monoclinic Mo3 Nb7 (space group C2/m, no. 12) by r²SCAN -> N(E) within ~0.2 eV of E$_{F}$ 0.907 states/eV per atom
orthorhombic Hf1 Se3 (space group Cmcm, no. 63), +0.5% (010) biaxial strain by rev-vdW-DF2 -> N(E) within ~0.2 eV of E$_{F}$ 0.115 states/eV per atom, E$_{strained}$ − E$_{unstrained}$ 0.314 meV per atom, average in-plane normal stress (+ tensile, − compressive) 0.597 GPa
CeTeF (space group P4/nmm) by LDA -> N(E) within ~0.2 eV of E$_{F}$ 4.113 states/eV per atom, spin polarization around the Fermi energy 97.93 %, highest spin magnetic moment among all atomic sites 0.904 μB
orthorhombic C2 Fe3 (space group Cmcm, no. 63) by GGA-PBEsol -> N(E) within ~0.2 eV of E$_{F}$ 0.641 states/eV per atom, spin polarization around the Fermi energy -54.66 %, highest spin magnetic moment among all atomic sites 1.622 μB
tetragonal Ag1 Cu8 (space group I4/mmm, no. 139) by GGA-PBEsol -> N(E) within ~0.2 eV of E$_{F}$ 0.301 states/eV per atom
orthorhombic Al1 Si2 Ti2 (space group Immm, no. 71) by r2SCAN+SOC -> N(E) within ~0.2 eV of E$_{F}$ 0.479 states/eV per atom
rhombohedral S3 Se1 V1 W1 (space group R3m, no. 160) by vdW-DF2 -> N(E) within ~0.2 eV of E$_{F}$ 0.218 states/eV per atom, spin polarization around the Fermi energy -67.99 %, highest spin magnetic moment among all atomic sites 0.894 μB
C11b NbSi$_{2}$, [100]–[001] shear strain: +2.25% by GGA-PBEsol -> N(E) within ~0.2 eV of E$_{F}$ 0.313 states/eV per atom, mean Fermi velocity ⟨v$_{F}$⟩ 6.752 10⁵ m/s, E$_{strained}$ − E$_{unstrained}$ 4.100 meV per atom, stress in shear 4.136 GPa
AgCo4Ni3 (space group P3m1), -0.75% biaxial strain in the (0001) plane by HSEsol (remark: doubtful: the run may have ended in a false, metastable or unconverged electronic or spin state) -> N(E) within ~0.2 eV of E$_{F}$ 0.260 states/eV per atom, spin polarization around the Fermi energy -20.04 %, highest spin magnetic moment among all atomic sites 2.146 μB
trigonal S5 Se1 Sn3 (space group P3m1, no. 156) by rev-vdW-DF2 -> N(E) within ~0.2 eV of E$_{F}$ 0.212 states/eV per atom
orthorhombic Co3 Ni3 Pd2 (space group Pmmm, no. 47) by HSE -> N(E) within ~0.2 eV of E$_{F}$ 0.313 states/eV per atom, spin polarization around the Fermi energy -35.53 %, highest spin magnetic moment among all atomic sites 2.298 μB
MoNi4 (space group I4/m) by GGA-PBEsol -> N(E) within ~0.2 eV of E$_{F}$ 1.024 states/eV per atom
cubic Co3 Ga1 (space group Fm$\bar{3}$m, no. 225) by WC -> N(E) within ~0.2 eV of E$_{F}$ 1.222 states/eV per atom, mean Fermi velocity ⟨v$_{F}$⟩ 2.197 10⁵ m/s, spin polarization around the Fermi energy -64.07 %, highest spin magnetic moment among all atomic sites 1.667 μB
tetragonal Fe1 Pd6 Sb1 (space group P4/mmm, no. 123), -1.5% (001) biaxial strain by GGA-PBEsol -> N(E) within ~0.2 eV of E$_{F}$ 0.659 states/eV per atom, spin polarization around the Fermi energy -43.58 %, highest spin magnetic moment among all atomic sites 3.431 μB, E$_{strained}$ − E$_{unstrained}$ 4.844 meV per atom, average in-plane normal stress (+ tensile, − compressive) -3.371 GPa
monoclinic Pt2 S4 Ta1 Te2 (space group C2/m, no. 12) by BEEF-vdW -> N(E) within ~0.2 eV of E$_{F}$ 0.631 states/eV per atom
hexagonal C1 Fe3 (space group P6$_{3}$22, no. 182), -2.25% equibiaxial strain in (0001), other strain components zero by MS0 -> N(E) within ~0.2 eV of E$_{F}$ 0.575 states/eV per atom, spin polarization around the Fermi energy -20.95 %, highest spin magnetic moment among all atomic sites 2.103 μB
tetragonal Ag2 Pd3 (space group P4/mmm, no. 123), +2% equibiaxial strain in (001), other strain components zero by MVS -> N(E) within ~0.2 eV of E$_{F}$ 0.827 states/eV per atom
tetragonal Au3 O4 P1 (space group I$\bar{4}$2m, no. 121) by r²SCAN -> N(E) within ~0.2 eV of E$_{F}$ 0.277 states/eV per atom
tetragonal Bi1 In1 Mg1 Sn1 (space group P4mm, no. 99) by WC -> N(E) within ~0.2 eV of E$_{F}$ 0.443 states/eV per atom, mean Fermi velocity ⟨v$_{F}$⟩ 9.248 10⁵ m/s
tetragonal Rh2 Sc1 Te2 Yb1 (space group P$\bar{4}$m2, no. 115), +1% (001) biaxial strain by r2SCAN-L -> N(E) within ~0.2 eV of E$_{F}$ 0.588 states/eV per atom, E$_{strained}$ − E$_{unstrained}$ 2.023 meV per atom, average in-plane normal stress (+ tensile, − compressive) 1.617 GPa
HfTiZr4Si4 (space group P4/m), -1% biaxial strain in the (001) plane by rev-vdW-DF2 -> N(E) within ~0.2 eV of E$_{F}$ 0.897 states/eV per atom
tetragonal Ag4 Ca2 Ga1 Zn3 (space group P$\bar{4}$m2, no. 115) by TASK (remark: doubtful) -> N(E) within ~0.2 eV of E$_{F}$ 0.369 states/eV per atom
Ir4Rh5Ni (space group P4/mmm), -1.5% uniaxial strain along [001], other dimensions held by mBEEF -> N(E) within ~0.2 eV of E$_{F}$ 1.111 states/eV per atom
tetragonal Cr8 Ta1 (space group I4/mmm, no. 139), [100]–[001] shear strain: +3.38% by BLYP -> N(E) within ~0.2 eV of E$_{F}$ 0.628 states/eV per atom
cubic Ti (space group Pm$\bar{3}$n, no. 223) by r2SCAN+SOC -> N(E) within ~0.2 eV of E$_{F}$ 1.550 states/eV per atom, highest spin magnetic moment among all atomic sites 0.672 μB, maximum on-site orbital magnetic moment (absolute value) 0.008 μB
Fe2Co2Ga (space group R-3m) by HSE -> N(E) within ~0.2 eV of E$_{F}$ 0.319 states/eV per atom, spin polarization around the Fermi energy -35.18 %, highest spin magnetic moment among all atomic sites 3.055 μB
tetragonal Np1 Sb1 (space group P4/mmm, no. 123) by HSE (remark: doubtful: it relaxed to a cell whose proportions differ from the given one's by over 8%) -> N(E) within ~0.2 eV of E$_{F}$ 0.484 states/eV per atom, spin polarization around the Fermi energy 44.68 %, VRH shear modulus G 30.51 GPa, VRH-averaged elastic modulus E 79.14 GPa, C11 113.1 GPa, C12 46.68 GPa
hexagonal Ru3 Si2 Y1 (space group P6/mmm, no. 191), +1% (10$\bar{1}$0) biaxial strain by optB88-vdW (remark: doubtful) -> N(E) within ~0.2 eV of E$_{F}$ 0.950 states/eV per atom
Hg3PdGa2Al3 (space group P-62m), on the lattice of Mg3PdGa2Al3 by LDA -> N(E) within ~0.2 eV of E$_{F}$ 0.362 states/eV per atom
tetragonal Cd3 Fe4 Ge1 (space group P4/mmm, no. 123), using the Fe$_{4}$Al$_{3}$Ge cell parameters by TM -> N(E) within ~0.2 eV of E$_{F}$ 0.802 states/eV per atom, spin polarization around the Fermi energy -44.91 %, highest spin magnetic moment among all atomic sites 2.002 μB
tetragonal Al2 B2 Os1 (space group P4/mbm, no. 127) by r²SCAN -> N(E) within ~0.2 eV of E$_{F}$ 0.223 states/eV per atom, VRH shear modulus G 133.3 GPa, VRH-averaged elastic modulus E 337.4 GPa, C11 564.3 GPa, C12 121.7 GPa, C13 93.98 GPa
rhombohedral C1 Ge6 Si3 (space group R3m, no. 160), +2% [0001] uniaxial strain, lateral dimensions fixed by GFN1-xTB (tight binding) -> N(E) within ~0.2 eV of E$_{F}$ 0.117 states/eV per atom